[PBEsol] Sn2S3Se (R-3m), Bi_Se, site fraction 1/4 (remark: doubtful): substitution energy = 1.5 eV